First-principles data

amorphous SiO2 with 4.1 F per nm², band of the Si-F stretch of F bonded to Si (4 modes per cell), 1.5 nm² cell; PBEsol (remark: not checked against measurements; one small patch, and a learned potential made the glass); infrared intensity (per cell, field normal to the surface): 170 km/mol
m-HfO₂(1̄11) (bare, then O exchanged for 2 Cl, 0.8/nm²), recoil ejection of HfCl from the surface, kick along the outward normal to the group HfCl as a whole with ligands that it shared with its neighbours, which has 5 Hf-O, 1 Hf-Cl and 1 Cl-Hf bonds to the surface and whose Hf lies 1.77 Å below the highest atom, 1.31 nm² cell at 0 K; r²SCAN molecular dynamics (remark: not checked against measurements); outward kinetic energy left to the HfCl2O once it has escaped (estimated after a recoil of 23.25 eV): 2.38 eV; outward kinetic energy left to the HfCl2O once it has escaped (estimated after a recoil of 26.03 eV): 3.80 eV; outward kinetic energy left to the HfCl2 once it has escaped (estimated after a recoil of 30.3 eV): 6.00 eV
clean (0001) surface of ruthenium, loss peak (mostly the symmetric C-H stretch of CH2 bonded to C and Zn) in the infrared difference spectrum (after less before, reacting groups only, field normal to the surface, 20 cm-1 line width) of the step ZnEt* → Zn* + Et* (earlier: ZnEt2 dissociates at its bond to Et), 1.0 nm² cell; r²SCAN+rVV10 (remark: such values missed their lab check in r2SCAN+rVV10; the product may have lower forms); harmonic wavenumber: 3010 cm-1